With r²SCAN, we obtain for Cu2Sc2Se2TeS (P1) (on the lattice of Cu2Al2Se2TeS) a hole mass (harmonic mean over directions) of 1.055 m_e.

With r²SCAN, we obtain for Ru₃Ta₂ (C2/m) a volume of 15.4 Å³ per atom.

With HSE03, we obtain for FO₂RbSe (P2₁/m) ((001) in-plane biaxial strain of -0.8%) a calculated band gap of 4.90 eV.

Calculations on carbon dioxide (CO₂) (P4₂/mnm) with SevenNet-l3i5+D3(BJ) (machine-learned potential) yield an energy relative to the Pnma structure of 1.72 meV/atom.

Calculations on CdGeNa₂S₄ (I-42m) with PET-MAD-S 1.6 (machine-learned potential) yield an elastic constant C44 of 5.18 GPa and a Poisson's ratio (Hill average) of 0.393.

Calculations on PtAg3 (Pm-3m) (at 4 GPa) with M11-L yield a calculated band gap of 0.00 eV.

With MACE-MPA-0 (machine-learned potential), we obtain for Ag₂PdY₃ (P4/mmm) a volume of 23.5 Å³ per atom.

Calculations on C₄H₆O₂Se₂ (P-1) with PET-OMAD-S+D3(BJ) (machine-learned potential) yield a lowest optical phonon at the zone centre (negative if imaginary) of 50.41 cm⁻¹.

Calculations on Cd₆O₈Si (Fm-3m) (at p = 2 GPa) with HSE12s yield a calculated smallest direct gap of 1.709 eV.

Calculations on C18H10Br2N2O4 (P21/c) with PET-MAD-S 1.6+D3(BJ) (machine-learned potential) (remark: doubtful: the cell's symmetry or starting geometry may have kept it from a lower structure; without LO-TO splitting) yield a top optical phonon of 3194 cm⁻¹.

Calculations on CrF₆Ga (P3) with GGA-PBEsol yield a mean electron mass of 4.17 electron masses.

Calculations on H₇SrTa (P2₁/m) (at p = 3 GPa) with PET-OMat-S (machine-learned potential) yield a volume of 9.3 Å³ per atom.